With DFT-PBEsol, we obtain for interstitial chlorine in a stack of amorphous HfO2 sandwiched between Ru(0001) electrodes (d = 1.8 Å from the electrode's outermost plane, interface 1, 10.5×10¹³ cm^-2) (remark: one site in one model) a number of Bader electrons that the electrode gains from the defect of -0.37 and a Bader charge of the Cl atom of -0.42 e.
With DFT-PBEsol, we obtain for the Cl_O substitution in the TiN(001)/amorphous Ta2O5/TiN(001) sandwich containing 5.2 extra O per nm² (2.2 Å from the terminating plane of the electrode at interface 1, local bonding 1 Ta + 1 Ti, density per area 8.6×10¹³ cm⁻²) (remark: one site in one model) a number of Bader electrons that the electrode gains from the defect of 0.37 and a Bader charge of the Cl atom of -0.58 e.